When Bi-site Ge (site 2 of 4) in Bi$_{9}$La$_{2}$Sr in P4/mmm (substituted fraction x = 1/18) is calculated with optB86b-vdW, the density of electronic states g(E) within roughly 0.4 eV on either side of the Fermi level is 0.561 states/eV per atom.

We ran DFT-r2SCAN on Pt-site Au in L12 PtFe$_{3}$ in Pm$\bar{3}$m (substituted fraction x = 1/8) and found that its cell length a is 3.748 angstrom, its average bond length at the dopant site (12 nearest neighbors) is 2.664 angstrom and its volume change per atom is 0.317 %.

We ran MS-B86bl on Pb₃SSeTe in C2/m, #12 (remark: doubtful: it includes the strain energy of another functional's geometry) and found that its formation energy per atom is -0.41 eV per atom.

When a slab cut parallel to the (100) plane of BiMgCa (thickness ≈ 9 Å, indices referred to the ordered cell) is calculated with DFT-PBEsol, the cell length a is 4.503 angstrom, the unit-cell edge length b is 16.31 angstrom, the average nearest-neighbour interatomic distance is 3.128 angstrom and the geometric thickness (center to center of the outermost atoms) is 7.020 angstrom.

When Pt$_{2}$Se$_{3}$Te in P2$_{1}$/m is calculated with r2SCAN+D3(BJ), the V/N is 22.0 Å³/atom.

When Ag4Al3InSe8 in C2 is calculated with DFT-HSE06, the V/N is 25.6 Å³/atom.

We ran rev-vdW-DF2 on the (100) surface of AuSrP in I4$_{1}$md (4.3-Å-thick slab) (remark: doubtful: it includes the strain energy of another functional's geometry) and found that its γ$_{surf}$ is 0.97 J/m^2.

When CoSnPb in P4/mbm is calculated with vdW-DF-cx, the density of electronic states g(E) within roughly 0.4 eV on either side of the Fermi level is 0.806 states/eV per atom.

When PbSn3Te4 in Cmmm is calculated with DFT (LDA), the V/N is 30.6 Å³/atom.

When the (010) surface of Ga$_{2}$MnO$_{4}$ in C2/m (7.5-Å-thick slab) is calculated with HISS (remark: not the ground state), the net magnetic moment μ is 0.71 μB per atom.

We ran HISS+SOC on HfIn$_{2}$Se$_{3}$ in P2$_{1}$/m and found that its effective mass of electrons is 0.43 m_e.

When Co$_{4}$P$_{4}$Te$_{3}$Se in Pc is calculated with SOGGA, the V/N is 15.6 Å³/atom.

When the (010) surface of VTi$_{2}$Si$_{3}$ in Amm2 (7.5-Å-thick slab) is calculated with HISS, the calculated band gap is 0.00 eV.

When the (11$\bar{2}$0) surface of Sn$_{2}$Ge$_{3}$Se$_{2}$Te$_{3}$ in R3m (4.2-Å-thick slab) is calculated with HISS, the calculated smallest direct gap is 1.552 eV.

When EuCa2SnPb3 in C2/c is calculated with DFT-HSE06, the density of electronic states g(E) within roughly 0.4 eV on either side of the Fermi level is 0.387 states/eV per atom, the spin polarization ratio near the Fermi energy is 4.99 % and the maximum local spin moment is 7.033 μ_B.

When Si-site Al (site 1 of 3) in Mn$_{11}$Si$_{5}$ in Pm$\bar{3}$m (substituted fraction x = 1/10) is calculated with r2SCAN+rVV10 (remark: doubtful: the cells may be in different spin or electronic states, so their differences needn't come from the stated change), the substitutional energy is -1.80 eV.

We ran SOGGA on Mo2Cr in P-3m1 and found that its calculated band gap is 0.00 eV.

We ran DFT (LDA) on the (10$\bar{1}$1) surface of PbMg$_{2}$F$_{6}$ in P$\bar{3}$1m (10.3-Å-thick slab) and found that its VBM depth below vacuum is 7.72 eV.

When GaAl4N5 in I4/m is calculated with DFT-HSE06, the formation energy per atom is -1.09 eV per atom.

When Cd$_{6}$SSe$_{2}$Te$_{3}$ in Cm is calculated with DFT-HSE06, the calculated widest DOS gap near the Fermi level E$_{F}$ is 1.206 eV and the calculated E$_{LUMO}$ − E$_{HOMO}$ is 1.206 eV.

We ran DFT-HSE06 on neutral Zr on the In site in InAu$_{3}$Zr$_{4}$ in P4/mmm (32-atom supercell) and found that its density of electronic states g(E) within roughly 0.4 eV on either side of the Fermi level is 0.830 states/eV per atom.

We ran DFT-PBEsol on the (10-10) surface of BaCu2Al in R-3m (6.2 Å film) and found that its γ$_{surf}$ is 1.13 J/m^2.

We ran DFT-r2SCAN on NbMo5Pt2 in P-4m2 and found that its V/N is 15.8 Å³/atom.

When the (11-20) surface of KGeO6I in P312 (5.0 Å film) is calculated with TM, the VBM depth below vacuum is 6.01 eV.

When MoAcGeO$_{6}$ in P312 is calculated with DFT-HSE06, the maximum local spin moment is 0.839 μ_B.

We ran DFT-r2SCAN on Sb-site Bi in Ti$_{6}$CSb in R$\bar{3}$ (substituted fraction x = 1/4) and found that its density of electronic states g(E) within roughly 0.4 eV on either side of the Fermi level is 0.723 states/eV per atom.

When CoRuHfSc in P4mm is calculated with DFT-PBEsol (remark: doubtful), the maximum local spin moment is 0.331 μ_B.

We ran r2SCAN-L on rutile VO$_{2}$ and found that its net magnetic moment μ is 0.33 μB per atom.

We ran vdW-DF2 on Si-site Au in SiC$_{2}$N$_{4}$ in Pn$\bar{3}$m (substituted fraction x = 1/8) (remark: doubtful: it includes the strain energy of another functional's geometry) and found that its substitutional energy is 9.61 eV.

We ran SevenNet-l3i5 (machine-learned potential) on AcCsS$_{2}$ in R$\bar{3}$m and found that its V/N is 35.6 Å³/atom.

We ran r2SCAN+D3(BJ)-ATM on neutral Nb on the W site (next to 4 Mo, 2 Nb and 2 W) in Mo$_{2}$W$_{3}$Nb$_{3}$ in Immm (32-atom supercell) and found that its density of electronic states g(E) within roughly 0.4 eV on either side of the Fermi level is 0.530 states/eV per atom.

When SrMg5SeS5 in P1 is calculated with PET-OMAD-S (machine-learned potential), the V/N is 19.4 Å³/atom.